First-principles data

- NH4CdBr3 (Pnma): r²SCAN+rVV10 mean Bader basin volume (N) 15.0 Å³, mean Bader basin volume (H) 3.0 Å³, mean Bader basin volume (Cd) 17.1 Å³, mean Bader basin volume (Br) 35.8 Å³
- trigonal Cs3SrNp2O9 (No. 156): r²SCAN+U mean Bader basin volume (Cs) 29.7 Å³, mean Bader basin volume (Sr) 17.2 Å³, mean Bader basin volume (Np) 13.9 Å³, mean Bader basin volume (O) 14.7 Å³
- Ag4OF3 (C2/m): r²SCAN mean Bader basin volume (Ag) 16.5 Å³, mean Bader basin volume (O) 11.6 Å³, mean Bader basin volume (F) 11.4 Å³
- FrSr2AtO6 (R3): r²SCAN mean Bader basin volume (Fr) 37.5 Å³, mean Bader basin volume (Sr) 18.1 Å³, mean Bader basin volume (At) 11.7 Å³, mean Bader basin volume (O) 17.5 Å³
- trigonal NbCr3Ga2C2 (No. 156): r²SCAN mean Bader basin volume (Nb) 13.6 Å³, mean Bader basin volume (Cr) 9.9 Å³, mean Bader basin volume (Ga) 18.4 Å³, mean Bader basin volume (C) 10.4 Å³
- tetragonal CaCm2S4 (No. 122): r²SCAN mean Bader basin volume (Ca) 13.0 Å³, mean Bader basin volume (Cm) 18.8 Å³, mean Bader basin volume (S) 25.7 Å³
- tetragonal Ba8As5Br (No. 82): r²SCAN+rVV10 mean Bader basin volume (Ba) 29.3 Å³, mean Bader basin volume (As) 43.7 Å³, mean Bader basin volume (Br) 39.0 Å³
- tetragonal Fe3RhIr12 (No. 123): r²SCAN mean Bader basin volume (Fe) 9.0 Å³, mean Bader basin volume (Rh) 12.5 Å³, mean Bader basin volume (Ir) 15.2 Å³
- monoclinic Cu2HgF4 (No. 15): r²SCAN mean Bader basin volume (Cu) 11.0 Å³, mean Bader basin volume (Hg) 28.5 Å³, mean Bader basin volume (F) 13.8 Å³
- KErP2S7 (P21/c): r²SCAN mean Bader basin volume (K) 22.6 Å³, mean Bader basin volume (Er) 15.1 Å³, mean Bader basin volume (P) 10.0 Å³, mean Bader basin volume (S) 29.6 Å³
- cubic MgNiCuIn (No. 216): r²SCAN mean Bader basin volume (Mg) 5.5 Å³, mean Bader basin volume (Ni) 17.8 Å³, mean Bader basin volume (Cu) 16.9 Å³, mean Bader basin volume (In) 19.5 Å³
- trigonal Hg3SiS2F6 (No. 164): r²SCAN+rVV10 mean Bader basin volume (Hg) 24.9 Å³, mean Bader basin volume (Si) 2.3 Å³, mean Bader basin volume (S) 23.0 Å³, mean Bader basin volume (F) 13.4 Å³